Computed values

[EAM (force field)] WCuAl (Imma, no. 74) (remark: without LO-TO splitting): highest zone-center phonon = 460 cm-1
[PET-OMat-S (machine-learned potential)] ordered SnS0.2Se0.8 (I4/m, no. 87): shear modulus (Hill average) = 22.44 GPa, Young's modulus (Hill average) = 58.37 GPa, elastic constant C11 = 104.9 GPa, elastic constant C12 = 28.34 GPa, elastic constant C13 = 13.32 GPa, elastic constant C33 = 118.9 GPa
[r²SCAN+D3(BJ)] Ga2TeSe (P63mc): hole mass (harmonic mean over directions) = 0.279 m_e
[DFT (r2SCAN)] TiAgAl3 (P3m1, no. 156): lattice constant a = 4.336 Å, lattice constant c = 5.534 Å, density = 4.362 g/cm³, mean distance to the nearest neighbour = 2.630 Å